Calculated properties

transition-state theory on optB88-vdW//r2SCAN+rVV10 (no better than guessing on published processes) predicts that the initial uptake of Co(CO)3(NO) with no inhibitor on clean cobalt (0001) versus OH-terminated amorphous SiO2 (4.1 OH/nm²) (precursor partial pressure 10 Pa) (remark: r2SCAN+rVV10 missed its lab check on sticking probabilities; first steps on ideal surfaces, not a film's selectivity; one patch of a glass that a learned potential made; the slab has a lower form; this approach missed its lab check on selectivity; uptake on Co(0001) may be too high) has a log10 of the ratio of the uptake rate on Co(0001) to that on SiO2 at 150 °C of 10.9, a log10 of the ratio of the uptake rate on Co(0001) to that on SiO2 at 250 °C of 9.5 and a log10 of the ratio of the uptake rate on Co(0001) to that on SiO2 at 350 °C of 8.5.